First-principles data

Crystal & Functional & Remark & Shortest bond from adsorbate Ru to surface Ru [Å] & Shortest bond from adsorbate C to surface Ru [Å] & Shortest bond from adsorbate O to surface Ru [Å] & Shortest bond from adsorbate Cl to surface Ru [Å] & Shortest bond from adsorbate H to surface Ru [Å] & Ru-C bond length within the adsorbate [Å] \\
\hline
RuHCl(CO)3 adsorbed on Ru(0001) & rev-vdW-DF2 & a ligand is bound by another atom than usual; some starts fell apart, so it may be short-lived & 2.67 & 2.03 & 2.22 & 2.42 & 1.93 & 1.92 \\